Simulation summary

crystal & system & functional & remark & ΔQ between the relaxed geometries of charge states +1 and 0 [amu^½ Å] \\
\hline
HfSiO$_{4}$/Si(001) interface with a nearby oxygen vacancy & in amorphous HfSiO$_{4}$, 2.7 Å from interface 1 (HfSiO$_{4}$ on the top Si(001) surface), site bonded to 2 Hf and 1 Si & hybrid DFT (HSE06) & one site in one model; a metastable level; includes a wider rearrangement of the stack; this method missed its lab check; includes rebonding & 22.8 \\